Calculated properties

SnPd5 in #12, (100) face, 16.5 Å film by PET-OMat-S (machine-learned potential) → surface energy 1.39 J/m2
CuMg2TeO6 in #1, neutral Mg vacancy (5-fold site), 30-atom cell, from the pure elements by PBEsol (remark: doubtful) → formation energy 7.64 eV
Al2GaPdLa in #44, (100) face, 8.6 Å film by r2SCAN → density of states within about 0.2 eV of the Fermi level 0.643 states/eV per atom
BiIn2Mg in #123, neutral Bi vacancy, 32-atom cell, from the pure elements by PBEsol → formation energy 1.03 eV